DFT results

formula & symmetry & case & theory & remark & interaction energy of the pair (negative for attraction) [eV] \\
\hline
triclinic Rh$_3$Al$_2$Pt$_{22}$ & P1, triclinic & large pair separation & DFT-HSE06 & doubtful: it includes the strain energy of another functional's geometry & 0.301 \\
monoclinic Cu$_5$Si$_{10}$Ge$_2$P$_{13}$ & Cm, monoclinic & large pair separation & DFT-HSE06 & doubtful: it includes the strain energy of another functional's geometry & -0.508 \\